DFT results

Within LDA, Ga2AlP3 (Imm2, no. 44) is found to have a calculated E_gap of 1.48 eV.
Li5ScN2Te (P4/mmm, no. 123) was studied in LDA (remark: doubtful), where its mean density of states in a window of roughly ±0.4 eV centred on EF equals 0.074 states/eV per atom.
Within WC, the (110) surface plane of Na3Cl2Br (I4/mmm, no. 139) (11.4 Å film) is found to have an electron affinity χ of 1.83 eV.
Cu4Al3 (C2/m) was studied in PET-OMAD-S (machine-learned potential), where its wavenumber of the lowest-lying optical phonon at the Brillouin zone centre (negative if imaginary) equals 99.67 1/cm.
A two-dimensional structure of ordered GaTe0.5S0.5 (R3m, no. 160) (4 layers) was studied in r2SCAN+D3(BJ), where its energy of cleavage equals 0.32 J m⁻².
Within GGA-PBEsol, the (100) surface plane of α-cadmium(II) sulfate (Pmn2_1, no. 31) (9.8 Å film) is found to have a VBM depth below vacuum of 7.65 eV.
Within rev-vdW-DF2, a two-dimensional structure of plumbous oxide (PbO) (Pmn2_1, no. 31) (4 layers) is found to have an electron affinity χ of 2.95 eV.
A neutral N interstitial (N(i)) in ordered Ge1.5Si1.5N4 (P-6, no. 174) (28-atom cell, from the pure elements) was studied in PBE+D3(BJ) (remark: doubtful: it includes the strain energy of another functional's geometry), where its ΔEf equals 4.73 eV.
Al2GaPSb2 (I-4m2) was studied in r²SCAN, where its highest Γ-point phonon frequency of the simulation cell equals 380.8 1/cm.
Within GGA-PBEsol, a neutral Li interstitial in InGaN2 (P3m1) (under +1% of biaxial strain in the (0001) plane (on the ordered crystal's own axes), 36-atom cell, from the pure elements) is found to have a ΔEf of 0.42 eV.
The (11-20) surface plane of zinc tin antimonide (ZnSnSb2) (R3m, no. 160) (4.4 Å film) was studied in GGA-PBEsol, where its electron affinity χ equals 4.33 eV.
The (11-20) surface plane of ordered In0.5Al0.5P0.5Sb0.5 (R3m, no. 160) (4.3 Å film) was studied in r2SCAN+D3(BJ), where its VBM depth below vacuum equals 5.55 eV.